Calculated properties

[DFT-r2SCAN] BaPd5Al2 (Immm): maximum ρλ over the transport axes = 28.8 ×10⁻¹⁶ Ω m²
[DFT-r2SCAN] Nb2Mo2C3 (C2/m): maximum ρλ over the transport axes = 19.5 ×10⁻¹⁶ Ω m²
[r²SCAN+rVV10] CoPtSe4 (C2/m): maximum ρλ over the transport axes = 43.5 ×10⁻¹⁶ Ω m²
[DFT-r2SCAN] ScZr2Zn5 (I4/mmm): maximum ρλ over the transport axes = 28.2 ×10⁻¹⁶ Ω m²
[DFT-r2SCAN] TiRhPtAl (I-4m2): maximum ρλ over the transport axes = 44.2 ×10⁻¹⁶ Ω m²
[DFT-r2SCAN] ThCrB4 (Pbam): maximum ρλ over the transport axes = 60.3 ×10⁻¹⁶ Ω m²
[DFT-r2SCAN] TaCrCo (Amm2): maximum ρλ over the transport axes = 17.2 ×10⁻¹⁶ Ω m², degree of transport spin polarisation = 8 %
[DFT-r2SCAN] Pd7GeAs2 (I4/mmm): maximum ρλ over the transport axes = 21.4 ×10⁻¹⁶ Ω m²
[DFT-r2SCAN] V2W2Mo3 (C2/m): maximum ρλ over the transport axes = 9.69 ×10⁻¹⁶ Ω m²
[DFT-r2SCAN] ZrPt2Ag (P4/mmm): maximum ρλ over the transport axes = 26.3 ×10⁻¹⁶ Ω m²
[DFT-r2SCAN] TiNi3Zn2 (P-3m1): maximum ρλ over the transport axes = 26.7 ×10⁻¹⁶ Ω m², degree of transport spin polarisation = -8 %
[DFT-r2SCAN] RhO(PO4) (C2/c): maximum ρλ over the transport axes = 85.4 ×10⁻¹⁶ Ω m², degree of transport spin polarisation = -31 %
[DFT-r2SCAN] Pd2Cu3 (C2/m): maximum ρλ over the transport axes = 13.2 ×10⁻¹⁶ Ω m²
[DFT-r2SCAN] ZrAu4Zn3 (R-3m): maximum ρλ over the transport axes = 12.8 ×10⁻¹⁶ Ω m²
[DFT-r2SCAN] La2CuSn3 (Cm): maximum ρλ over the transport axes = 42.2 ×10⁻¹⁶ Ω m², degree of transport spin polarisation = 8 %
[DFT-r2SCAN] Sc3Ag2Sn4 (C2/m): maximum ρλ over the transport axes = 55.7 ×10⁻¹⁶ Ω m²